First-principles data

r2SCAN+rVV10 gives the (10-2) surface of YAlSe3 (Pm) (ending in half a plane of Se over Al and, on the other side, ending in half a plane of Se over Se and Al) an average surface energy of 0.54 J/m2 and a directionally averaged mean tensile surface stress f of 0.0 N/m.
DFT-r2SCAN predicts that the (10-10) surface plane of TiPdAl intermetallic (P6_3/mmc) (PdAl-terminated, with 2 Ti beneath) has an average surface energy of 2.07 J/m2 and a directionally averaged mean tensile surface stress f of 3.3 N/m.
DFT-r2SCAN predicts that the (101) surface plane of Ti3B4 (titanium boride) (Immm) (Ti-terminated, with B and B beneath and, on the other side, B-terminated, with Ti and B beneath) has an average surface energy of 3.94 J/m2 and a directionally averaged mean tensile surface stress f of 3.3 N/m.
DFT-r2SCAN predicts that the (0001) surface of CaIr2P2 (P3221) (ending in P over CaIr and, on the other side, ending in Ir over P) has an average surface energy of 1.56 J/m2 and a directionally averaged mean tensile surface stress f of 0.7 N/m.